[WC] monoclinic Cs6Ag3AuI2 (space group #5) (remark: doubtful: it includes the strain energy of another functional's geometry): mixing enthalpy with respect to C2/c Cs3Au2I and C2/c Cs3Ag2I = 0.655 meV/atom
[PBE0] monoclinic Cs3AgAuI (space group #15) (remark: doubtful: it includes the strain energy of another functional's geometry): mixing enthalpy with respect to C2/c Cs3Au2I and C2/c Cs3Ag2I = 1.121 meV/atom